Calculated properties

3C-SiC, Sn dopant on a C site (SnC), defect conc. 1E20/cm3, q = +2, 2 unpaired e⁻, excl. free-carrier scattering by PBEsol (partly with r²SCAN force constants) + T-matrix and Boltzmann transport (remark: the same calculation in r2SCAN missed its lab check on dopants that give free carriers; the defect's scattering is probably a little low; leaves out scattering by the defect's spin or reorientation; may not be converged in the phonon mesh; rough, as its electronic state depends on the k-points) -> lattice thermal conductivity at 300 K with a boundary scattering length of 20 nm 25.7 W m⁻¹ K⁻¹, lattice thermal conductivity at 300 K with a boundary scattering length of 100 nm 49.7 W m⁻¹ K⁻¹, lattice thermal conductivity at 300 K with a boundary scattering length of 1000 nm 72.5 W m⁻¹ K⁻¹